Calculated properties

crystal; symmetry; system; method; result
Ta₂Si; No. 129; -; r²SCAN+SOC; density of states N(E) averaged over approximately EF ± 0.2 eV 0.464 states/eV per atom
AlIr₄Ti₅; No. 123; -; GGA-PBEsol; density of states N(E) averaged over approximately EF ± 0.2 eV 1.048 states/eV per atom
Cd₂NH; No. 166; -; LDA; "density of states N(E) averaged over approximately EF ± 0.2 eV 0.270 states/eV per atom; Fermi velocity averaged over the Fermi surface 3.342 10⁵ m/s; stiffness matrix element C11 131.1 GPa; stiffness matrix element C12 96.82 GPa; stiffness matrix element C13 55.72 GPa; stiffness matrix element C33 84.56 GPa"
TaTiSb; No. 139; sheared by +3.6% between the [001] and [110] axes; r²SCAN; "density of states N(E) averaged over approximately EF ± 0.2 eV 0.573 states/eV per atom; E(ε) − E(0) 3.176 meV per atom; σ_shear 1.463 GPa"